| Compound | Symmetry | Case | Functional | Remark | Vacuum work function [eV] |
|---|---|---|---|---|---|
| C | - | Li_C in a sheet, 1.39% Li substitution | r2SCAN | doubtful | 3.8 |
| (11-20) CoAuAl3 surface | P3m1 | 4.1 Å thick | PBE | - | 4.4 |
| VSi2 | - | (0001) film, about 8 Å thick | PW91 | - | 4.1 |
| PtNiSi2 | Pmn21 | (010) surface, 5.4 Å film | PW91 | - | 5.1 |